Crystal & Case & Method & Remark & Gain ΔN$_s$ in sphere-integrated s-state occupation, referenced to the same atom in the defect-free system \\
\hline
amorphous InGaZnO4 of low density (5.24 g/cm³) & In atom (with a share of the trapped electrons; neighbours O at 2.19, 2.22, 2.25 and 2.42 Å; nearest metal In at 2.93 Å; 1.65 Å from the defect) at an O vacancy (charge 0; the missing O was bonded to 2 In and 1 Zn; nearest metals In at 1.6 Å, In at 1.7 Å, Zn at 2.2 Å, Ga at 3.2 Å and Zn at 3.3 Å) & r²SCAN & a learned potential made the glass & 0.14 \\